crystal & space group & system & theory & remark & result \\
\hline
LaPt2Si2 & Fmmm & - & PBEsol & - & lattice parameter along the a axis 6.004 angstrom; b-axis length 6.005 angstrom; c-axis lattice parameter 9.937 angstrom; density 10.85 g/cm^3; ⟨d$_{NN}$⟩ 2.610 angstrom; mean separation ⟨d⟩ between lanthanum and its 16 closest neighbors 3.254 angstrom \\
(010)-oriented BeHg$_{4}$Te$_{5}$ surface & Cm, monoclinic & 6.7 Å thin film & PBEsol & - & electron affinity χ 4.04 eV \\
Cs6Na2Pb7Sb & P1 & close pair & r2SCAN & doubtful & E(pair) − E(isolated defects) -0.230 eV \\
Sc$_{6}$AlGaO$_{2}$ & Fmmm, orthorhombic & - & HSE06 & - & heat of formation -1.46 eV atom⁻¹ \\
(110)-oriented TiIrCuAl surface & F$\bar{4}$3m, cubic & 8.5 Å thin film & PBEsol & - & workfunction 4.40 eV \\
Sn$_{5}$S$_{8}$Se$_{2}$ & C2/m, monoclinic & - & rVV10 & doubtful & hole conductivity effective mass (directional harmonic mean) 0.918 m₀ \\
TiTa4W5 & P4/mmm & (110) surface, 9.0 Å film & HSE06 & - & computed E$_{g}$ 0.00 eV \\
Pd3Au3Ag & P63/m & (0001) surface, 11.7 Å film & r²SCAN+SOC & doubtful: it includes the strain energy of another functional's geometry & E$_{surf}$ 1.16 J/m² \\